With r2SCAN+rVV10, we obtain for C6H8MnN8O4 in No. 58 a shortest N–H distance of 1.02 Å, a shortest C–H distance of 1.08 Å, a shortest C–O distance of 1.25 Å, a shortest C–N distance of 1.31 Å and a shortest Mn–O distance of 2.17 Å.